First-principles data

Calculations on LaRhPdGa2 [P4/nmm] with PET-OMat-S (machine-learned potential) yield an incompressibility of 99 GPa.
With GGA-PBEsol, we obtain for Ta₂TiZr₅N₂ [#139] an incompressibility of 170 GPa.
Calculations on CuAg₆ [#166] with GGA-PBEsol yield an incompressibility of 123 GPa.
With PET-OMAD-S (machine-learned potential), we obtain for In₃CuLa [#42] an incompressibility of 65 GPa.
With r²SCAN, we obtain for BiNb₂Zr₂Sb [#63] an incompressibility of 123 GPa.
Calculations on Mg₂C₃ [#58] with r²SCAN yield an incompressibility of 96 GPa. Experiment gives Mg2C3 (β, monoclinic, C2/m) a bulk modulus of 103 GPa.
With GGA-PBEsol, we obtain for NaCsSb [#139] an incompressibility of 14 GPa.
Calculations on TlBeCl₃ [#12] with GGA-PBEsol yield an incompressibility of 13 GPa.
Calculations on Nb₂Ta₂Se₃S₃ [#6] with PET-OMat-S (machine-learned potential) yield an incompressibility of 75 GPa.
Calculations on Al₃MnBa [#221] with PET-OMat-S (machine-learned potential) yield an incompressibility of 64 GPa.
With HSE06+D3(BJ), we obtain for BiI2Br [P1] an incompressibility of 14 GPa.
Calculations on AuK₅O₂Te [#123] with HSE yield an incompressibility of 24 GPa.